First-principles data

[r2SCAN+rVV10] amorphous hydrogenated silicon-rich nitride (SiN:H) with 13 atomic percent hydrogen (simulation cell Si52N56H16), reaction Si-H + H2O → Si-OH + H2 of one molecule with one Si-H bond, one representative bond, length 1.48 Å, reacting Si center with 1 H and 3 N neighbors, departing H with 1 Si (remark: this method missed its lab check on reaction energies; the glass is a bond-switching model): Δ_rG at 25 °C and gas partial pressures of 1 bar each, with the by-product released as a gas = -1.26 eV, Δ_rG at 400 °C and gas partial pressures of 1 bar each, with the by-product released as a gas = -1.16 eV, Δ_rG at 900 °C and gas partial pressures of 1 bar each, with the by-product released as a gas = -1.08 eV